{"compound": "clean In0.5Ga0.5As(110)", "system": "reaction AsH3(g) → AsH2* + H* (dissociative adsorption; AsH2 goes to the Ga atom and H to the As atom) at two bonded surface atoms (bare Ga and bare As), 1.46 nm² cell", "method": "r2SCAN+rVV10", "remark": "one random arrangement of the alloy", "d(As-Ga) of the new bond, product [Å]": 2.43, "d(H-As) of the new bond, product [Å]": 1.55}